Computed values

crystal & space group & functional & onset of direct absorption at 1 per μm [eV] & calculated onset above band gap [eV] & onset of direct absorption at 10 per μm [eV] & direct absorption at 589 nm [per μm] & efficiency of an ideal solar cell 0.5 μm thick by direct absorption [%] \\
\hline
C₂H₁₈N₈O₈P₂ & P1̄, triclinic & r2SCAN+rVV10 shifted to the HSE06 gap & 7.10 & 0.37 & 7.30 & 0.00 & 0.0 \\